When the reaction N-H* + MoCl5 → N-MoCl4* + HCl at a full inhibitor layer of acetic acid (bound by AcOH + NH2* → C2H3O2* + NH3; 4.3 per nm²), less one molecule per cell, on amorphous Si3N4 with 4.3 NH2 and 4.3 NH per nm² (1.16 nm² cell) is calculated with optB88-vdW//r2SCAN+rVV10 (remark: not checked against measurements; a higher saddle may lie on the way; from a constrained structure, not a true saddle; its edge-sharing tetrahedra may be unusually reactive; one patch of a glass that a learned potential made; the slab has a lower form), the ETS − E(separated reactants) is -0.92 eV, the reaction barrier from the adsorbed state is 0.48 eV and the transition-state energy difference between the inhibited and uninhibited surfaces (inhibited − uninhibited, each at its best site) is 0.10 eV.